Calculated properties

Crystal; Space group; Case; Theory; Workfunction [eV]
NbV3Cr4Al4; P-3m1; (01-14) surface; r²SCAN; 4.6